Computed values

compound, symmetry, case, theory, remark, result
H interstitial near where Al₂O₃ meets the (0001) face of Al₀.₂₅Ga₀.₇₅N, -, "0.9 Å into Al₀.₂₅Ga₀.₇₅N from interface 2, N face (0001̄) of Al₀.₂₅Ga₀.₇₅N against Al₂O₃, bonded to 1 N at charge +1 and to 2 Al at charge -1", DFT-r2SCAN, one site in one model; its depth differs with its charge; the same calculation in HSE06 missed its lab check, transition level above valence band of Al0.25Ga0.75N (+1/-1) 2.69 eV
a-InGaO (In:Ga = 1:5), -, "Ga atom (with a share of the trapped electrons; neighbours O at 1.87 and 1.92 Å; H at 1.69 Å; nearest metal Ga at 2.47 Å; 1.69 Å from the defect) at an O vacancy with one H 2.8 Å away (charge -1; as H on metal; the missing O was bonded to 3 Ga; the metals nearest to the vacant site are Ga at 1.5 Å, Ga at 1.7 Å, Ga at 2.2 Å, Ga at 3.2 Å and Ga at 3.3 Å)", DFT-r2SCAN, "a learned potential made the glass; metals trap two of the electrons, and in HSE06 such forms are almost never as stable as charge +1", gain of s electrons in the atom's sphere (relative to the same atom without the defect) 0.14
a-InZnO (In:Zn = 1:2), -, "O atom (bonded to 3 In and 1 Zn; to 2 In and 2 Zn without the defect; 1.91 Å from the defect) at an O vacancy holding two H (charge 0; as two H on metals; the missing O was bonded to 1 In and 3 Zn; nearest metals Zn at 1.8 Å, In at 1.8 Å, Zn at 2.2 Å, Zn at 2.7 Å and In at 3.2 Å)", DFT-r2SCAN, not checked against measurements; a learned potential made the glass; with the core hole its sign may differ, initial-state O 1s binding-energy shift (relative to its element's mean in the defect-free film) 0.07 eV; initial-state O 1s binding-energy shift (relative to the same atom without the defect) 0.20 eV
amorphous In-Ga-Zn-O (In:Ga:Zn = 5:1:3), -, "O atom (bonded to 3 In and 1 Zn; 1.86 Å from the defect) at an O vacancy (charge +2; the missing O was bonded to 2 In and 2 Zn; nearest metals In at 2.1 Å, Zn at 2.4 Å, In at 2.6 Å, Zn at 2.8 Å and Zn at 2.8 Å)", LAK on r2SCAN geometries, such values missed their lab check; a learned potential made the glass; includes a lasting rearrangement of the glass, quadrupole coupling C_Q of ¹⁷O 2.58 MHz
a-InGaO (In:Ga = 1:2), -, "In atom (bonded to 5 O; 2.54 Å from the defect) at an O vacancy (charge +2; the missing O was bonded to 1 In and 2 Ga; nearest metals Ga at 1.7 Å, Ga at 2.0 Å, In at 2.5 Å, Ga at 3.0 Å and Ga at 3.0 Å)", DFT-r2SCAN, "such values missed their lab check, which had only other elements; a learned potential made the glass", quadrupole coupling C_Q of ¹¹⁵In 241 MHz; field-gradient asymmetry η 0.25
outdiffusion of atomic boron at the aluminum/rhodium-terminated RhAl(110) surface, -, "1.3 B/nm², subsurface (≤ 2.15 Å deep) → surface, most stable site of each", rev-vdW-DF2, "not checked against measurements; run without spin, though it may be magnetic", overall barrier (without zero-point energy) 0.20 eV; zero-point correction to the barrier 0 eV; rate prefactor (300 °C) 6.3e+12 s⁻¹
monoclinic ZrO2, P21/c, "Co on Zr's site, charge 0, spin 5/2, about C1 symmetry, nucleus: Zr with 7 O at 2.05 to 2.26 Å, 3.8 Å from the atom with the most spin", DD-PBE0 on HSE06 geometries, hardly checked against measurements for such a metal; the isotropic part lacks core polarization, axial ⁹¹Zr hyperfine coupling b (A∥ = a + 2b) -0.61 MHz
adsorbate-free Ir(111), -, "adsorbed product of the step Ti(NMe2)3* → Ti(NMe2)2* + NMe2* (earlier: Ti(NMe2)4 dissociates at its bond to NMe2), 0.98 nm⁻² coverage", r2SCAN on r2SCAN+rVV10 geometries, the product may have lower forms, work function with the adsorbate 3.40 eV
Si dangling bond backed by three C near the nitrided SiO₂/4H-SiC interface on the polar faces, -, "0.7 Å into the 4H-SiC from interface 1, the Si face, (0001), of 4H-SiC against nitrided SiO2, total charge 0, reaction: Si-H + HCl → Si-Cl + H2", r2SCAN+rVV10, one path at one site in one model; not checked against measurements, forward barrier 1.08 eV
BP, F4̄3m, pure shear stress on the (111) plane in the [112̄] direction, DFT-r2SCAN, -, volume change (at 21% shear strain) -0.3 %; volume change (at 24.5% shear strain) -0.5 %; volume change (at 28% shear strain) -0.8 %; volume change (at 31.5% shear strain) -1.1 %; volume change (at 35% shear strain) -1.5 %; volume change (at 38.5% shear strain) -1.8 %
reactant complex of the gas-phase protolysis MoOCl₃ + (CH₃)₂NNH₂ → MoO(CH₃N(CH₃)NH)Cl₂ + HCl, -, multiplicity = 2, ωB97X-D3(BJ), -, H-Cl distance (bond that the reaction forms) 2.36 Å; H-Cl Mayer bond order (bond that the reaction forms) 0.06
hexagonal La2O3, P-3m1, "Si on La's site, net spin 0 μB at charge +1 and 1 μB at charge 0", DD-r2SCAN, one charge is never the lowest (negative U); depends on the cell's size, transition level above valence band (+1/0) 5.23 eV; transition level below conduction band (+1/0) 0.80 eV
Si(111):H (1 H per top Si), -, "etch step (*Si)GeH2(OH) + HF(g) + H2O(g) → *SiH + GeH2F(OH)(g) + H2O(g) (HF breaking the last Ge-Si back bond, with H2O as the proton's relay), supercell cross-section 1.15 nm²", r2SCAN+rVV10, the reference surface relaxed to a lower form, length of the new Si-H bond in the product 1.50 Å
the reaction CH3CH2I* → CH2CH2I* + H* on Mo(110) precovered with 5.3 Br per nm², -, 1.12 nm² cell, optB88-vdW//rev-vdW-DF2, "not checked against measurements; the layer rearranges into a higher form than its reference, and a lower one may exist; an adsorbed state may be short-lived", reaction energy (each species adsorbed separately) 0.17 eV
amorphous In-Ga-Zn oxide (In:Ga:Zn = 1:4:1), -, "In atom (bonded to 5 O at 2.08 to 2.34 Å), defect-free, quenched sample 4", HSE06 on r2SCAN geometries, "such values missed their lab check, which had only other elements; a learned potential made the glass", quadrupole coupling C_Q of ¹¹⁵In -275 MHz
an O vacancy holding one H in amorphous In-Hf-Zn oxide (In:Hf:Zn = 3:1:2), -, "charge +1, with H bonded to Zn at 1.69 Å, Hf at 2.19 Å, Hf at 2.30 Å, and 2.47 Å from the nearest O", DFT-r2SCAN, a learned potential made the glass; this method's wavenumbers just missed their lab check, highest harmonic wavenumber of H 1427 cm-1; Bader charge of H -0.56 e